Computed values

Y3PSe2 [Immm] was studied in DFT (r2SCAN), where its C$_{44}$ equals 37.2 GPa, its C$_{55}$ equals 82.9 GPa and its C$_{66}$ equals 36.3 GPa.

Within r2SCAN+rVV10, triclinic C$_{30}$H$_{24}$Mo$_4$N$_6$Ni$_2$O$_{14}$ [P$\bar{1}$, #2] is found to have a ΔH$_f$ of -0.48 eV atom⁻¹.

tetragonal F$_6$InLiNi [P4$_2$nm, #102] was studied in hybrid DFT (HSE06), where its computed energy band gap equals 5.63 eV.

Sc4Ni2RhIn [R-3m] was studied in DFT (r2SCAN), where its ε$_2$ at 0.5 eV excluding the intraband (Drude) term equals 196, its ε$_2$ at 0.75 eV excluding the intraband (Drude) term equals 59, its ε$_2$ at 1 eV excluding the intraband (Drude) term equals 28, its ε$_2$ at 1.25 eV excluding the intraband (Drude) term equals 16, its ε$_2$ at 1.5 eV excluding the intraband (Drude) term equals 10 and its ε$_2$ at 2 eV excluding the intraband (Drude) term equals 12.

Within r2SCAN+rVV10, orthorhombic FrPRa [Pnma, #62] is found to have an energy above the convex hull of 0.0 meV per atom, a crystal density of 6.46 g/cm3 and a heat of formation with spin-orbit effects included of -0.793 eV atom⁻¹.

rhombohedral K$_4$Pu$_3$S$_8$Sc [R$\bar{3}$m, #166] was studied in r2SCAN+rVV10, where its local magnetic moment on Sc equals 0.04 Bohr magnetons and its local magnetic moment on Pu equals 4.72 Bohr magnetons.

Within DFT (r2SCAN), tetragonal Ge$_2$La$_4$Sb [I$\bar{4}$2d, #122] is found to have an average partial charge on lanthanum by Bader partitioning of 1.37 e, an average partial charge on germanium by Bader partitioning of -1.89 e and an average partial charge on antimony by Bader partitioning of -1.71 e.

monoclinic ordered Ba$_{1.5}$Sr$_{0.5}$LaTe$_3$ [C2/m, #12] was studied in r2SCAN+rVV10, where its density of states at the Fermi level equals 0.40 per eV per atom.